Computed values

Formula & Symmetry & System & Theory & Result \\
\hline
Ti5Te4 & I4/m & (120) surface & DFT-PBEsol & E_vac − E_F 3.7 eV \\
Ni19Ge12 & C2 & - & DFT (r2SCAN) & percentage of the positive CTE contribution offset by negative-Grüneisen modes at 300 K (r2SCAN) 0.00 %; direction-averaged CLTE at 300 K (full QHA with r2SCAN) 13.4 ppm/°C; thermal stress σ_th per kelvin on Si (α from r2SCAN) 2.47 MPa/K \\
Ca3Rh4Ge4 & I-43m & - & DFT (r2SCAN) & K_0 112 GPa \\
ordered Hf0.25Zr0.75N & Pm-3m & - & DFT (r2SCAN) & spin polarization P of the electric current (P < 0 for minority spin) 0.00 %; ω_p,min over all directions 8.80 eV; largest principal value of the plasma frequency tensor 8.80 eV; resistivity scaling figure of merit ρ_0 × λ 6.9 10⁻¹⁶ Ω m²; best-axis ρλ product 6.9 10⁻¹⁶ Ω m²; resistivity scaling figure of merit ρ_0 × λ (worst axis) 6.9 10⁻¹⁶ Ω m² \\